Within r²SCAN, a two-dimensional (2D) nanosheet of TiMoSe₄ (titanium molybdenum selenide) is found to have a lattice constant a of 3.377 Å, a lattice constant b of 5.945 Å and a height between the outermost atoms of 3.283 Å. tetragonal Zr₇TiN₈ (zirconium titanium nitride) (P4/mmm, #123) was studied in r²SCAN, where its lattice constant a equals 6.434 Å and its lattice constant c equals 4.554 Å. Within GGA-PBEsol, tetragonal TaMnIrRh intermetallic (I4̄m2, #119) is found to have a lattice constant a of 3.905 Å and a lattice constant c of 7.447 Å. Within r²SCAN, Mo substituting for Ti (next to 3 Ni and 11 Ti) in Ti13Ni2 (P-1) (7.69% Mo) is found to have a lattice constant a of 5.369 Å, a lattice constant b of 7.045 Å, a lattice constant c of 7.094 Å, a mean distance from the doped site to its 14 nearest neighbours of 2.939 Å and a change in volume per atom of -0.814 %. A P_N center (site 2 of 4) in monoclinic YScN₂ (yttrium scandium nitride) (P2/m, #10) (on 1 of 12 sublattice sites) was studied in r²SCAN, where its lattice constant a equals 5.877 Å, its lattice constant b equals 3.369 Å, its lattice constant c equals 8.289 Å, its mean distance from the doped site to its 6 nearest neighbours equals 2.518 Å and its change in volume per atom equals 4.808 %. Within r²SCAN, orthorhombic Zr₂Ru₃PdSi₃ (zirconium ruthenium palladium silicide) (Amm2, #38) is found to have a lattice constant a of 3.761 Å, a lattice constant b of 10.89 Å, a lattice constant c of 6.668 Å, a density of 8.224 g/cm³, a mean distance to the nearest neighbour of 2.519 Å and a shortest distance between two atoms of 2.426 Å. Within r²SCAN, a Pt_Pd center in tetragonal PdTl₂ intermetallic (I4/mcm, #140) (on 1 of 8 sublattice sites) is found to have a lattice constant a of 6.813 Å, a lattice constant c of 5.828 Å, a mean distance from the doped site to its 10 nearest neighbours of 2.928 Å and a change in volume per atom of 0.015 %. A Cl_C center in trigonal Hf₆CN (P3̄1c, #163) (25% Cl-doped) was studied in r²SCAN, where its lattice constant a equals 5.628 Å, its lattice constant c equals 10.53 Å, its mean distance from the doped site to its 6 nearest neighbours equals 2.449 Å and its change in volume per atom equals 1.651 %.